Calculated properties

crystal & space group & theory & cell volume per atom [A^3/atom] \\
\hline
Hf$_{3}$Mo$_{2}$C$_{4}$ & C2/m & r2SCAN & 12.8 \\